Computed values

formula  symmetry  system  theory  remark  result
scandium niobium oxide Sc3NbO  R-3m  Sn_{Nb} center, substitution level 1/7  PBEsol+DMFT  -  largest lasting moment of a d shell in the paramagnet 0.277 μB; largest instantaneous moment of a d shell 1.836 μB
monocalcium aluminate (CaAl2O4)  P2_1/m  Ta_{Ca} center, substitution level 1/4  r2SCAN meta-GGA  -  substitution energy 7.1 eV
silver antimony sulfide (AgSbS2)  Pnma  (1 0 0) surface, 15.4 Å thick  HSE06 hybrid DFT  -  surface energy 0.3 J/m²
Sn4PbSe5S  C2/m  -  DFT (PBEsol)  -  density of states within about 0.4 eV of the Fermi level 0.402 states/eV per atom; energy of mixing from Sn5Se5S and Pb5Se5S in the C2/m structure -11.96 meV/atom
YAlSi  P-62m  (10-10) surface, 18.1 Å film  r2SCAN+SOC  -  work function 3.1 eV
In5P3S3  Pmm2  -  DFT-LDA  doubtful  hole mass (harmonic mean over directions) 1.119 m_e
MgLaCuZn  F-43m  neutral Mg vacancy, 32-atom cell, from the pure elements  r2SCAN meta-GGA  doubtful  formation energy 1.7 eV
Pt4Ni3 intermetallic  R3  neutral Pt_{Ni} center, 28-atom simulation cell  N12  -  density of states within about 0.4 eV of the Fermi level 1.518 states/eV per atom; spin polarisation near the Fermi level -34.05 %; net spin moment of the cell 12.42 μB; largest spin moment on one atom 0.682 μB
tantalum vanadium nitride Ta4VN5  P-6m2  neutral B_{i} center, 40 atoms per supercell, pure elements as reference  HSE06 hybrid DFT  doubtful: it includes the strain energy of another functional's geometry  formation energy 4.3 eV
Ni2VPO7  Cm  neutral Va_{Ni} center, 33-atom simulation cell  r2SCAN meta-GGA  -  net spin moment of the cell 8 μB; largest spin moment on one atom 1.687 μB
LaInZnTe2Se  Pm  -  DFT (PBEsol)  -  hole mass (harmonic mean over directions) 0.514 m_e; shear modulus (Hill average) 14.81 GPa; Young's modulus (Hill average) 36.48 GPa; highest zone-centre vibration of the computed cell 192.9 cm⁻¹; energy of mixing from LaInZnTe3 and LaInZnSe3 in the P21/m structure 10.19 meV/atom; Poisson's ratio (Hill average) 0.231
AgZn4 intermetallic  Immm  (1 1 0) surface, 9.2 Å thick  WC  -  work function 4.5 eV
Sc6ZnBi2 intermetallic  P-62m  -  DFT (PBEsol)  -  bulk modulus 72 GPa
Ba2MgAu3Zn4 intermetallic  P-4m2  Ag_{Mg} center, substitution level 1/4  optB88-vdW  -  density of states within about 0.4 eV of the Fermi level 0.490 states/eV per atom
Pt2CoPdNi12 intermetallic  Fmm2  -  EAM (force field)  -  bulk modulus 185 GPa
CuAl7 intermetallic  P1  neutral C_{i} center, 32-atom simulation cell  r2SCAN meta-GGA  -  largest shift of a host atom 0.113 Å